DFT results

Crystal	Space group	Case	Functional	Remark	Result
NaLiRaSnS4	I-4	-	DFT (PBEsol)	doubtful	hole effective mass mh* harmonically averaged over directions 0.792 m₀
CrCo	P4/mmm	-	DFT (LDA)	-	volume 10.2 A^3/atom
PdAu4Ag3	I4/mmm	-	r²SCAN+D3(BJ)+SOC	-	average DOS within approximately ±0.2 eV of the Fermi level 0.288 states/eV per atom
B6NP5	Pmm2	(001) biaxial strain, ε = +1.5%	hybrid DFT (HSE06)	-	volume 10.8 A^3/atom
CuGa3	P42/mnm	-	DFT (PBEsol)	-	volume 17.1 A^3/atom
OsHBr2Cl4	C2/m	-	rev-vdW-DF2	-	magnetic moment 0.38 μ_B/atom
Ti3Ru2Cu	P4/mmm	uniaxial ε_[001] = +2.4%, ε⊥ = 0	SG4	-	calculated band gap 0.00 eV
Sc2ZrNiCu2Al3	Amm2	+0.75% biaxial strain in the (100) plane	PBEsol+DMFT	-	long-time d-shell moment in the paramagnet (maximum over sites) 0.021 μ_B; largest equal-time local magnetic moment of any d shell 0.957 μ_B; quasi-particle mass in units of the bare band mass 1.017
Zr2STe3	Pm	same cell size and shape as Ti2STe3	r²SCAN+rVV10	-	average DOS within approximately ±0.2 eV of the Fermi level 0.270 states/eV per atom
ReMoP2	P63/mmc	-	hybrid DFT (HSE06)	-	calculated band gap 0.00 eV
CuAg2VS3Se	Cm	-	PET-OMAD-S (machine-learned potential)	-	minimum optical phonon frequency ω_min at the Γ point (imaginary modes negative) 49.44 cm⁻¹
Mg3BN3	P4/mmm	-	DFT (PBEsol)	doubtful: the gap is so narrow that the bands may be inverted	hole effective mass mh* harmonically averaged over directions 0.752 m₀